Simulation summary

PBE0-D3(BJ)//ωB97X-D3(BJ) run on the gas-phase dissociative electron attachment e⁻ + ZrCl2(OEt) → ZrCl(OEt)⁻ + Cl (remark: not checked against measurements) finished: thermochemical threshold energy at 0 K = 4.46 eV
ωB97M-V//ωB97X-D3(BJ) run on removal of one chlorine atom from an isolated WF4Cl2 molecule to leave WF4Cl (remark: not checked against measurements) finished: bond dissociation energy at 0 K = 2.75 eV
PBE0-D3(BJ)//ωB97X-D3(BJ) run on gaseous TaMeCl2⁻, doublet, anion of: dichloro(methyl)tantalum (remark: a ground state's spin is unsure) finished: electronic energy of the quartet relative to the doublet = -0.12 eV
PBEsol ΔSCF on r2SCAN+rVV10 geometries run on gaseous methylgallium (GaMe), Ga atom (bonded to C), isolated molecular species (remark: its lab check passed, but lacked some of these elements) finished: core-level Ga 2p3/2 binding-energy shift (relative to Ga bonded to 3 C in gaseous GaMe3) = 1.22 eV
DD-PBE0 on HSE06 geometries run on ZrHfO4 in Pc, No. 7, vacancy–C defect pair (V(O)–C(O)), polar orthorhombic phase, Hf and Zr in alternate (001) planes, charge -1, spin 1/2, on the O site with 1 Hf and 2 Zr at a mean 2.11 Å and the O site with 2 Hf and 2 Zr at a mean 2.19 Å, about C1 symmetry, nucleus: Hf with 5 O at 2.08 to 2.21 Å and 1 C at 2.12 Å, 3.93 Å from the atom with the most spin (remark: this charge is never the stable one) finished: net spin on the atom (in its Voronoi cell) = 0.134 electrons
RPBE//rev-vdW-DF2 run on H2O* + O* → 2 OH* on the Al-terminated RuAl(100) surface (remark: no saddle, as the path falls straight to the products) finished: energy of the proposed path's top above the separately adsorbed reactants = 0.01 eV
RPBE//r2SCAN+rVV10 run on bare W(110), 1-octanethiol adsorbed, 1.48 nm² cell (remark: not checked against measurements) finished: molecular adsorption energy (negative if bound) = -0.31 eV
r²SCAN run on monoclinic HfO2 in P21/c, P on O's site, charge +1, on the O site with 3 Hf at 2.04 to 2.14 Å, atom: P with 1 O at 1.78 Å and 3 Hf at 2.48 to 2.56 Å, part of the defect finished: Bader charge of P (ground state) = -0.27 e
ωB97M-V//ωB97X-D3(BJ) run on H⁻ formation from gaseous SnH3F by electron-induced ion-pair dissociation, leaving SnH2F⁺ (remark: not checked against measurements) finished: thermochemical threshold energy at 0 K = 10.45 eV
scalar-relativistic LDA run on isolated neutral Al–Cr atom pair, state: lowest found, energy reference: free atoms (remark: not checked against measurements) finished: interaction energy (0.15 Å apart) = 10717.0 eV, interaction energy (0.2 Å apart) = 6114.8 eV, interaction energy (0.25 Å apart) = 3867.3 eV, interaction energy (0.3 Å apart) = 2629.7 eV, interaction energy (0.35 Å apart) = 1785.1 eV, interaction energy (0.4 Å apart) = 1239.9 eV
ωB97M-V//r2SCAN+rVV10 with a CCSD(T) cluster correction run on α-cristobalite SiO2(101) with 4.9 single silanols per nm², etch step (*CH2)2(*O)SiF + HF(g) → (*CH2)(*O)SiF2 + *CH3 (HF breaking the Si-C back bond; CH2 in place of two of the site's O neighbours), 1.63 nm² cell (remark: not checked against measurements) finished: adsorption energy before reaction (negative if bound) = -0.61 eV, reaction energy (from the separated reactants to the product) = -0.99 eV
r2SCAN+rVV10 run on pseudomorphic Re/Ir(110), 2 ML finished: work function = 4.70 eV, shortest distance from the first layer to substrate Ir = 2.68 Å, Bader charge per atom of the first layer = 0.33 e, magnitude of the top layer's Hirshfeld spin moment per atom = 0.00 μB, top layer's d-band centre relative to the Fermi level = -0.81 eV